Computed values

Compound & Space group & Case & Method & V/N [Å³ per atom] \\
\hline
RbK2LaBr6 & R3 & biaxially strained by -0.5% in the (0001) plane & DFT-LDA & 37.3 \\
Ge3Si7 & R3m & +1.5% biaxial strain in the (0001) plane & AM05 & 21.4 \\
SrGeF & R-3m & - & r2SCAN meta-GGA & 20.8 \\
InHF$_{2}$ & C2/m & - & PET-MAD-S 1.6 (machine-learned potential) & 18.7 \\